Q: What does r²SCAN give for Be5Sc (P6/mmm)?
A: The density of states within about 0.2 eV of the Fermi energy is 0.258 states/eV per atom, the G_H is 111.5 GPa, the Hill Young's modulus E_H is 250.5 GPa, the C11 is 232.8 GPa, the C12 is 62.75 GPa and the C13 is 30.77 GPa.

Task: estimate the r²SCAN result for ordered In0.25Ga0.75N (P-4m2).
Answer: volume 12.3 A^3/atom

Q: What does GGA-PBEsol give for Ti2PtAg (P4/mmm)?
A: The direction-averaged ρλ is 6.627 10⁻¹⁶ Ω m², the (ρλ)_ab is 6.557 10⁻¹⁶ Ω m², the c-axis resistivity–mean free path product is 6.773 10⁻¹⁶ Ω m², the Poisson's ratio ν_H in the Hill approximation is 0.342, the longitudinal sound velocity v_l (polycrystalline) is 4.835 km/s and the transverse elastic wave velocity in the polycrystal is 2.369 km/s.

Q: What does HSE03 give for ScNi4Al (Cmmm) (remark: without LO-TO splitting)?
A: The highest-frequency Γ mode without LO–TO splitting is 441 1/cm.